First-principles data

ordered Hf0.5Zr0.5O2 in Pc, C–Al defect pair (CO–AlZr), ordered phase of the alloy, minimum-energy defect configuration at each q
functional: DD-r2SCAN
remark: the pair may not be bound; its two charges lie on unlike sites or axes; not checked against measurements
transition level (0/3-) above Ev: 4.05 eV
pressure coefficient of the (0/-3) transition level relative to the valence band maximum: 8 meV/GPa
∂(E_CBM − ε(0/-3))/∂P: 6 meV/GPa

8-formula-unit perovskite SrHfO3 cell containing 1 Sc and 1 Nb in place of Hf atoms, space group P-1, lowest-energy configuration sampled, fully relaxed at zero pressure
functional: r2SCAN+rVV10
remark: not checked against measurements
average length of the bonds to strontium: 2.691 angstrom
shortest Sr–ligand distance: 2.500 angstrom
effective coordination number of Sr: 8.4
maximum atomic displacement of Sr relative to its ideal position: 0.18 angstrom
average length of the bonds to hafnium: 2.075 angstrom
shortest Hf–ligand distance: 2.055 angstrom